Calculated properties

At the r²SCAN level, barite-type BaBeF4 shows a net moment of 0.00 μB per atom.
At the r²SCAN+U level, triclinic Sr12HgCo5Si12O42 (P1, triclinic) (remark: the magnetic order is undecided) shows a net moment of 0.04 μB per atom.
At the r²SCAN level, Sc2ZrO5 (Cmc21) shows a net moment of 0.00 μB per atom.
At the r²SCAN+rVV10 level, PdTl2As (R3m) shows a net moment of 0.00 μB per atom.